Computed values

## Mg2In2Se5 (P-3m1)
r2SCAN+rVV10 results
formation energy per atom: -1.03 eV per atom